compound	symmetry	system	functional	remark	result	lab value
mullite-type Bi₂Al₄O₉	-	-	DFT (LDA)	-	calculated largest gap near EF 2.688 eV; calculated ε(lowest unoccupied) − ε(highest occupied) 2.688 eV	-
wurtzite ZnS	P6₃mc	(101̄0) slab, 9.8 Å film	DFT-PBEsol	-	E_vac − E_VBM 5.96 eV	ZnS (phase not stated): ionisation energy = 7.5 eV
tetragonal KFeF₃	I4/mcm	neutral V_K defect, 30-atom cell, from the pure elements	DFT (LDA)	doubtful: it includes the strain energy of another functional's geometry	E_form 3.11 eV	-
monoclinic In₂Ga₂P₃As	Pm	-	PET-OMat-S (machine-learned potential)	-	cell volume per atom 24.3 Å^3/atom	-